Simulation summary

When CaScTaAu₂ intermetallic [I4̄m2] is calculated with HSE06, the density of states within about 0.2 eV of the Fermi energy is 0.785 states/eV per atom. When Sc2GeSb2Te7 [P-3m1] (-1% biaxial strain in the (0001) plane) is calculated with r2SCAN+rVV10, the lowest ω_opt(Γ) (< 0 if imaginary) is 14.03 cm-1. We ran RPA@r2SCAN on YSeH [P6₃/mmc] and found that its formation energy is -1.63 eV/atom. When hafnium zirconium platinum selenide (HfZrPtSe₆) [P3m1] is calculated with LDA, the density of states within about 0.2 eV of the Fermi energy is 0.163 states/eV per atom.